{"compound": "CuHgSI", "space_group": "#33", "method": "r²SCAN+rVV10", "formation energy [eV per atom]": -0.27}
{"compound": "Na2LaReN4", "space_group": "#31", "method": "r2SCAN", "formation energy [eV per atom]": -0.80}
{"compound": "CaSn5Cl12", "space_group": "#12", "method": "r²SCAN+rVV10", "formation energy [eV per atom]": -1.40}
{"compound": "CsMgRhF6", "space_group": "#74", "method": "r2SCAN", "formation energy [eV per atom]": -2.83}
{"compound": "KFeRhCl6", "space_group": "P312", "method": "r²SCAN+U+rVV10", "formation energy [eV per atom]": -1.27}
{"compound": "ScNbSb", "space_group": "I4/mmm", "method": "r2SCAN", "formation energy [eV per atom]": -0.71}
{"compound": "AsPO4", "space_group": "#11", "method": "r²SCAN+rVV10", "formation energy [eV per atom]": -1.89}
{"compound": "YCoIn5", "space_group": "#123", "method": "r2SCAN", "formation energy [eV per atom]": -0.31}